We ran r²SCAN ΔSCF on r²SCAN+rVV10 geometries on an O atom (in a molecule with no bond to the surface; bonded to H and O; donating an H bond to O; one of 2 alike) of intact adsorbed H2O2 on amorphous SiO2 surface at a coverage of 4.1 OH per nm² (surface concentration Γ = 0.69 nm⁻²) (remark: its lab check passed, but had no case like this; one small patch, and a learned potential made the glass; the surface is metastable, as it has a lower form; less sure, as electrons probably drifted into a level that the hole pulls down) and found that its EB(O 1s) (adsorbate-free surface E_vac = 0, calibrated to one experimental line) is 540.03 eV, its XPS chemical shift of O 1s from the substrate component is 1.83 eV and its O 1s core-level shift from the substrate line (final-state part only) is 0.60 eV.
When a surface O atom (bonded to H and 2 Al, and to Hf of the adsorbate; donating 2 H bonds to O; level with the adsorbate-free surface's top heavy atom; one of 3 alike) beside intact adsorbed HfBr4 on hydroxylated α-Al2O3 (0001) facet with bridge-bonded OH at a surface concentration of 15.3/nm² (surface concentration Γ = 0.73 nm⁻²) is calculated with PBEsol ΔSCF on r²SCAN+rVV10 geometries (remark: its lab check passed, but had no case like this), the EB(O 1s) (adsorbate-free surface E_vac = 0, calibrated to one experimental line) is 536.12 eV and the XPS chemical shift of O 1s from the substrate component is 1.77 eV.
We ran r²SCAN ΔSCF on r²SCAN+rVV10 geometries on a surface O atom (bonded to 3 Hf; 3.9 Å below the adsorbate-free surface's top heavy atom) beside intact adsorbed Sn(NMe2)4 on amorphous HfO2 surface at a coverage of 6.7 OH per nm² (surface concentration Γ = 0.84 nm⁻²) (remark: its lab check passed, but had no case like this; one small patch, and a learned potential made the glass; at best metastable, as a reacted form is lower; a bond of the surface opens) and found that its EB(O 1s) (adsorbate-free surface E_vac = 0, calibrated to one experimental line) is 534.28 eV, its XPS chemical shift of O 1s from the substrate component is -0.07 eV, its initial-state component of the O 1s binding energy shift with respect to the substrate line is -0.12 eV and its O 1s core-level shift from the substrate line (final-state part only) is 0.05 eV.